Calculated properties

We ran hybrid DFT (HSE06) on the Si_Hf–S_O complex in monoclinic hafnium oxide (remark: a level of S_O–Si_Hf may be missing) and found that its binding energy of the complex (energy cost of separating the pair) for (S_O–Si_Hf)^× formed from S_O^× + Si_Hf^× is 2.07 eV.